Calculated properties

* amorphous GaZnO_x (Ga/Zn = 2/1), O atom (bonded to 2 Ga and 1 Zn; 3.16 Å from the defect) at an O vacancy holding two H (charge +2; as one H on metal and a hydroxyl; the missing O was bonded to 2 Ga and 2 Zn; nearest metals Ga at 1.9 Å, Zn at 1.9 Å, Ga at 2.4 Å, Zn at 2.5 Å and Zn at 3.3 Å): LAK on r2SCAN geometries (remark: such values missed their lab check; a learned potential made the glass) C_Q (e²qQ/h) of ¹⁷O 4.85 MHz